hybrid DFT (HSE06) gives SrO$_2$ (space group Cmcm) a calculated bandgap energy of 4.46 eV.